Langmuir–Hinshelwood step cyclo[CCHCHCHCH](a) + O(a) → cyclo[CCCHCHCH](a) + OH(a) over Mo(110)
functional: harmonic transition-state theory on r2SCAN+rVV10//rev-vdW-DF2
remark: the same calculation in rev-vdW-DF2 missed its lab check on barriers
lg(k_f/s⁻¹) at 200 °C, site-normalised, unit coverages: 1.1
lg(k_f/s⁻¹) at 300 °C, site-normalised, unit coverages: 3.2
lg(k_f/s⁻¹) at 400 °C, site-normalised, unit coverages: 4.7
log10 of the reverse rate coefficient in s⁻¹ per surface site at 300 °C, for unit coverages of the reacting species: 8.1

glassy HfO₂, reaction Hf-O + H2 → Hf-H + H-O of one molecule with one Hf-O bond, at one 2.17 Å bond picked as typical, with the attacked Hf bonded to 7 O, and the leaving O to 4 Hf at angles of 101°, 106° and 130° to the bond, with the molecule beside it, before it reacts
functional: r2SCAN+rVV10
remark: a learned potential made the glass
Bader charge on Hf at the site of attack: 2.67 e
leaving O Bader charge: -1.31 e
atoms-in-molecules (AIM) net charge of the molecule's attacking hydrogen: 0.07 e
Bader charge on the transferred H atom: -0.08 e

aqueous [Co(H3SiO4)(H2O)5]²⁺, octahedral, singlet, ligand bound by 1 O, protonated at O ×3; ligand, in any protonation state: silicate
functional: ωB97M-V/SMD//B3LYP-D4 with no outer waters
highest occupied MO energy: -11.397 eV
LUMO energy level (E_LUMO, potentially a diffuse state): -0.982 eV
continuum solvation free energy ΔG_solv: -911.4 kJ mol⁻¹
total dipole moment (COM origin): 10.07 D

aqueous conversion of [TeO(C2H4NO2)(OH)4]⁻ (octahedral, singlet, ligand bound by 1 amine N) to [TeO2(C2H4NO2)(OH)2]⁻ (octahedral, singlet, ligand bound by 1 amine N and 1 carboxyl O), balanced by liquid water; ligand, in any protonation state: glycinate
functional: r2SCAN-D4/SMD//B3LYP-D4 with no outer waters
remark: not checked against measurements
ΔG° at 25 °C: 10.0 kJ mol⁻¹

amorphous phase of In-Ga-Zn-O with 1:3:6 cation stoichiometry, H atom (neighbours Zn at 1.70 Å (which has 4 O), Zn at 1.70 Å (4 O); nearest O at 2.38 and 2.62 Å) at interstitial H (charge 0; as H on metal; nearest metals Zn at 1.7 Å, Zn at 1.7 Å, Zn at 2.6 Å, Zn at 3.3 Å and Ga at 3.4 Å)
functional: HSE06 on r2SCAN geometries
remark: a learned potential made the glass; the structure isn't a minimum in HSE06; this form is never the stable one in HSE06
s-orbital spin population in the atom's PAW sphere: 0.099 electrons

aqueous cleavage of the Sn-O bond of Sn(OH)3-OSn(OH)2CH3 (a cluster model of a tin-oxo resist) by H2O2 (keeping its O-O bond), 3 additional explicit waters, etchant concentration 1 mol/L, via initial coordination of the entering group to the metal
functional: ωB97M-V/SMD//B3LYP-D4
remark: this method missed its lab check; the change with temperature is unreliable; rough, as its top isn't a saddle; the metal has fewer neighbors than in many solids, so may react far more easily than its film; the metal may hold too few waters; ωB97M-V's barriers on metals are below measured ones; forms with a further bridge, which can be much lower, were left out
Gibbs free energy of activation ΔG‡ at 80 °C for the greatest climb from the reactants or any previously reached minimum: 56.5 kJ mol⁻¹
common logarithm of the transition-state theory (TST) rate per bond per second in 1 molar etchant at 80 °C: 4.5

Si3N4 on Si(001), N atom (bonded to 3 Si at 1.71 to 1.84 Å; 2.4 Å from the defect's centre; 3.0 Å into the amorphous Si3N4 from the interface) at interstitial H (charge -1; 1.1 Å into the amorphous Si3N4 from the interface) in a stack
functional: HSE06 hybrid DFT
remark: one small model of the interface
IAO partial charge on N in the ground state: -1.13 e

MgO, point defect N(O), charge +1, spin 1, about D3d symmetry, nucleus: Mg with 5 O at 2.01 to 2.10 Å and 1 N at 2.22 Å, 2.22 Å from the atom with the most spin, mean of 6 alike
functional: HSE06 hybrid DFT
remark: the isotropic part lacks core polarization
magnesium-25 hyperfine interaction along the principal axis of weakest coupling: 0.66 MHz
²⁵Mg HFC principal component A_ii (middle in magnitude): 2.38 MHz
largest-magnitude ²⁵Mg A-tensor eigenvalue: 2.39 MHz

gas-phase reaction GeCl(OH)3 → GeCl(OH)2 + OH
functional: a collision-limit estimate on CCSD(T)//PBE0-D3(BJ)
remark: not checked against measurements
upper-bound log10 k(p→∞) at 200 °C, with k in s⁻¹: -29.8
upper-bound log10 k(p→∞) at 300 °C, with k in s⁻¹: -21.4
upper-bound log10 k(p→∞) at 400 °C, with k in s⁻¹: -15.5

third transition state in the aqueous cleavage of the Si-O bond of Si(NHSiH3)(OSiH3)(OH)-OSiH3 (a cluster model of silicon oxynitride) by water, 3 further explicit waters, in pure water, associative path; at this point: H transfer
functional: ωB97M-V/SMD//B3LYP-D4
Wiberg bond index (WBI) for the Si-O bond to the departing group: 0.42
partial charge on the central Si from IAO population analysis: 1.82 e
q_IAO(leaving O): -0.91 e

Cu₂O(100) model of the Cu native oxide, with 5.6 bridging OH sites per nm², reaction Ru(PhEt)(Et-chd) → Ru(PhEt)* + Et-chd (Ru(PhEt)(Et-chd) = (1-ethyl-1,4-cyclohexadiene)(ethylbenzene)ruthenium), 1.43 nm² slab cell, gas phase at 10 Pa
functional: transition-state theory on HSE06-D3(BJ)//r2SCAN+rVV10
remark: r2SCAN+rVV10 missed its lab check on sticking probabilities; a higher saddle may lie on the way; a lower path may exist; crowded by its periodic images; with estimated vibrations
Arrhenius activation energy referenced to the adsorbed state at 250 °C: 2.46 eV
log10(k/s⁻¹) from the adsorbed state at 250 °C: -11.5

reaction Rh(MeCp)(chd)(g) → Rh(s) + cyclo[C(CH2)CHCHCHCH](g) + C6H6(g) + 3/2 H2(g), chd: 1,3-cyclohexadiene
functional: CCSD(T) with measured sublimation enthalpies
ΔH(298 K) of reaction: 1.07 eV

otherwise clean Si(001)-2×1, calculated in a cell of four dimers, reaction H* + H* → H2(g) (recombinative desorption) at neighbouring atoms of two dimers in one row (Si-H and Si-H), 1.18 nm² supercell
functional: HSE06-D3(BJ)//r2SCAN+rVV10
remark: not checked against measurements; a bare dimer is flat rather than buckled in some state; a state with two lone dangling bonds may have a lower, spin-polarized form
ΔE_rxn (separated products): 1.86 eV
ΔE_r to the adsorbed product state, prior to desorption: 2.09 eV

methylated a-SiO₂ slab modeling SiOCH, bearing 2.8 Si-CH₃ groups and 1.4 OH groups per nm², reaction O-H* + Mo(cht)(CO)3 → O-Mo(CO)3(cht·H)* (Mo(cht)(CO)3 = tricarbonyl(cycloheptatriene)molybdenum), surface cell area 1.45 nm²
functional: r2SCAN+rVV10
remark: a structure isn't fully relaxed; one patch of a glass that a learned potential made; the slab may have a lower form
interatomic distance across the newly formed H–C bond in the relaxed product: 1.09 Å
interatomic distance across the newly formed Mo–O bond in the relaxed product: 2.10 Å

the gas-phase dissociative electron attachment e⁻ + TaCl2Br2 → TaClBr2⁻ + Cl
functional: CCSD(T)//ωB97X-D3(BJ)
remark: not checked against measurements
minimum energy thermochemically required for the reaction at 0 K: 2.80 eV

complex of F with a Si dangling bond (back-bond atoms: Ge, O, Si) near the interface of HfO₂/SiO₂ on Si₀.₅Ge₀.₅(001) held at the in-plane lattice constant of Si, 0.6 Å into Si₀.₅Ge₀.₅ from interface 1 (top (001) face of Si₀.₅Ge₀.₅, in contact with SiO₂)
functional: HISS
remark: one site in one model; shallow levels aren't counted; a lower structure may be missing
defect charge q stable over the whole Si₀.₅Ge₀.₅ bandgap: 0.00 e

Y-doped wurtzite Al₀.₆₇Sc₀.₃₃N with Y on 8.33% of cation sites, (0001) film, +2% biaxial strain, one Al₂₈Sc₁₆Y₄N₄₈ SQS
functional: DFT-LDA
remark: not checked against measurements
a-axis lattice parameter: 3.376 Å
lattice constant c: 4.757 Å

Rh(CO)₂ + H⁻ channel of DEA to gaseous RhH(CO)₂
functional: B2GP-PLYP-D3(BJ)//ωB97X-D3(BJ)
remark: not checked against measurements
minimum energy thermochemically required for the reaction at 0 K: 2.32 eV

reactant complex of the gas-phase reaction Si(CH3)3(N(CH3)2) + Si(OH)(NH2)3 → Si(CH3)3(OSi(NH2)3) + HN(CH3)2, singlet; second reactant: a molecular model of a silanol on nitride; surface modeled: silicon nitride
functional: ωB97X-D3(BJ)
H–N distance (bond formed in the reaction): 1.84 Å
H-N Mayer bond order (bond formed by the reaction): 0.07

pristine Ru(0001), reaction RuO4 → RuO3* + O* at a full inhibitor layer of iodoethane (bound by EtI → C2H4* + I* + ½ H2; 2.5 per nm²), less one molecule per cell,, surface cell area 1.57 nm²
functional: optB88-vdW//r2SCAN+rVV10
remark: not checked against measurements; its electronic state is in doubt
reaction energy with the products still adsorbed, referenced to the separated reactants: -4.89 eV

gas-phase dissociative electron attachment e⁻ + GeCl4(NMe3) → GeCl3(NMe3) + Cl⁻
functional: PBE0-D3(BJ)//ωB97X-D3(BJ)
remark: not checked against measurements
minimum energy thermochemically required for the reaction at 0 K: -0.36 eV

conversion of adsorbed RhH(PF₃)₂ and adsorbed hydrogen into adsorbed Rh(PF₃)₂ and adsorbed H₂ on Al/Rh-terminated RhAl(110)
functional: optB88-vdW//rev-vdW-DF2
remark: the same calculation in rev-vdW-DF2 missed its lab check; a much lower path may exist; only an estimate, as no saddle converged
E_act vs. separately adsorbed reactants: 1.62 eV

the aqueous cleavage of the Si-N bond of SiCl(OH)2-NHSiH3 (a cluster model of nitride with leftover Cl) by F⁻, 3 further explicit waters, etchant at 1 mol/L, associative path
functional: DLPNO-CCSD(T)/CBS//B3LYP-D4 plus ωB97M-V/SMD solvation
remark: this method missed its lab check
G(reactant complex) − G(separated reactants) at 25 °C: 15.8 kJ mol⁻¹
ΔG‡(TS1) vs. separated reactants (Si–F formation, 25 °C): 30.7 kJ mol⁻¹
ΔG of the adduct intermediate with respect to the separate reactants at 25 °C: -14.2 kJ mol⁻¹
G_rel of the second TS (Si–N bond rupture with 2 H transfers, 25 °C, isolated reactants = 0): 74.3 kJ mol⁻¹
Gibbs free energy change from the separated reactants to the product complex at 25 °C: -29.3 kJ mol⁻¹

non-crystalline Si₃N₄ with areal densities of 4.3 fluorine atoms/nm² and 4.3 NH groups/nm², etch step (*N)2SiF2 + COF2(g) → (*N)SiF3 + *N(COF) (COF2 breaking the Si-N back bond; once the site has reacted with 1 HF), cleavage of the 1.72 Å bond of the Si initially coordinated by F at 1.58 and 1.58 Å and N at 1.72 and 1.74 Å, cell area 1.16 nm²
functional: transition-state theory on rev-vdW-DF2//r2SCAN+rVV10
remark: r2SCAN+rVV10 missed its lab check on barriers; its edge-sharing tetrahedra may be unusually reactive; one patch of a glass that a learned potential made; one site of one small amorphous model; the surface is metastable, as it has a lower form
log10 of the reaction rate per free site in s⁻¹ from the gas phase at 1 Torr and 25 °C: -8.7
log10 of the reaction rate per free site in s⁻¹ from the gas phase at 1 Torr and 250 °C: -5.0
log10 of the reaction rate per free site in s⁻¹ from the gas phase at 1 Torr and 600 °C: -2.8
log10 of the forward rate constant (s⁻¹) at 25 °C, starting from the adsorbed reactant: -3.5
log10 of the forward rate constant (s⁻¹) at 250 °C, starting from the adsorbed reactant: 2.5
log10 of the forward rate constant (s⁻¹) at 600 °C, starting from the adsorbed reactant: 5.7